Computed values

| Compound | Symmetry | Case | Theory | Remark | Result |
|---|---|---|---|---|---|
| tetragonal In<sub>2</sub>BiTe<sub>4</sub> | P4/nnc | (100) face, outermost layer Te, subsurface Te and BiIn<sub>2</sub> | r²SCAN+rVV10 | - | theoretical surface bandgap E<sub>g</sub> 1.21 eV |
| Sr2Bi2O2Se3 | C2/m | Se on O's site | r²SCAN with HSE06 band edges | further charges may be stable | number of unpaired electrons per defect of charge +1 1; number of unpaired electrons per defect of charge 0 0.00; number of unpaired electrons per defect of charge -2 0.00 |
| orthorhombic ScSbTe<sub>3</sub> | Pnma | tellurium-on-antimony antisite | r²SCAN+rVV10 with HSE06 band edges | - | (+1/0) thermodynamic transition level above the valence band edge 0.54 eV; (+1/0) thermodynamic transition level below the conduction band edge 0.62 eV; (0/−1) thermodynamic transition level above the valence band edge 0.62 eV; (0/−1) thermodynamic transition level below the conduction band edge 0.53 eV |
| IrPTe | Pbca | N on P's site, in the growth that favours it most | r²SCAN with HSE06 band edges | - | formation energy at the VBM for charge state 0 3.33 eV; formation energy at the VBM for charge state -1 4.99 eV; formation energy at the VBM for charge state -2 6.81 eV |